First-principles data

Within SevenNet-l3i5 (machine-learned potential), a (101) slab of Co₈Al [I4/mmm] (9.4 Å thick) is found to have a surface formation energy of 2.4 J m⁻².

Within BLYP, IrGaGe₂ [Cmcm] (remark: doubtful: it includes the strain energy of another functional's geometry) is found to have a formation energy of 0.0 eV atom⁻¹.

Within mBEEF, In-site Ga in ZrNi₄In [F4̄3m] (substitution level 1/4) is found to have a D(E) averaged from about 0.4 eV below to about 0.4 eV above EF of 0.779 states/eV per atom.

Within r2SCAN+rVV10, BaScIrO₆ [P312] is found to have a formation energy of -2.1 eV atom⁻¹.